Computed values

| crystal | symmetry | case | functional | remark | result |
|---|---|---|---|---|---|
| YGaAl2N4 | Pmm2, #25 | - | DD-r2SCANH | - | calculated smallest direct gap 4.179 eV |
| Hf2SSe2Te | P3m1, #156 | constrained to the Ge2SSe2Te lattice | r2SCAN+rVV10 | - | lowest optical phonon at the zone centre (negative if imaginary) 25.79 cm⁻¹ |
| MgCd2ZnTe4 | R3m, #160 | - | HSE | without LO-TO splitting | highest zone-center phonon 267 cm⁻¹ |
| Y2AuCu3 | P4mm, #99 | - | GGA-PBEsol | - | density of states within about 0.2 eV of the Fermi level 0.399 states/eV per atom; Drude plasma energy (mean over directions) 4.249 eV; Drude plasma energy (in the basal plane) 4.666 eV; Drude plasma energy (along c) 3.256 eV; resistivity times mean free path, ρλ (mean over directions) 16.16 10⁻¹⁶ Ω m²; resistivity times mean free path, ρλ (in the basal plane) 13.68 10⁻¹⁶ Ω m² |
| IrAsSe | P213, #198 | - | PET-OMat-S (machine-learned potential) | - | formation energy -0.5 eV per atom |
| HfS | I41md, #109 | constrained to the TiS lattice | GGA-PBEsol | without LO-TO splitting | highest zone-center phonon 438 cm⁻¹ |
| SrMgCu2Ag2 | P-3m1, #164 | - | r²SCAN | without LO-TO splitting | highest zone-center phonon 210 cm⁻¹ |
| Sn2Ge3C | P3m1 | +2.4% biaxial strain in the (10-10) plane, other dimensions held | r²SCAN | - | density of states within about 0.2 eV of the Fermi level 0.109 states/eV per atom; energy relative to the unstrained cell 13.63 meV/atom; mean in-plane stress, positive in tension 3.812 GPa |
| Sr2Ca2Ru4SiGe3 | I4mm, #107 | +2.4% biaxial strain in (001), no Poisson relaxation | GGA-PBEsol | without LO-TO splitting | highest zone-center phonon 349 cm⁻¹ |
| Ti3RuAl3Sn2 | P-62m, #189 | - | optB88-vdW | doubtful: it includes the strain energy of another functional's geometry | formation energy -0.3 eV per atom |
| Na3In3Se4S2 | C2/m, #12 | - | r²SCAN | - | highest zone-centre vibration of the computed cell 252.6 cm⁻¹; energy of mixing from NaInSe2 and NaInS2 in the P-3m1 structure 5.811 meV/atom |
| Y2CoPtB | P4/mmm, #123 | -1.5% equibiaxial strain in (110) | HSE | - | lowest optical phonon at the zone centre (negative if imaginary) -62.52 cm⁻¹ |
| PdAuIn2 | P-3m1, #164 | +3% equibiaxial strain in (0001) | HSE12 | - | volume 22 Å³ per atom |
| Cs3KAu2P2 | Pm | - | PET-MAD-S 1.6 (machine-learned potential) | - | volume 34 Å³ per atom |
| Y4S4TeSe | C2/m, #12 | - | r²SCAN | - | formation energy -2.3 eV per atom |
| InAl3As2Sb2 | Pm, #6 | - | HSE | - | volume 27 Å³ per atom |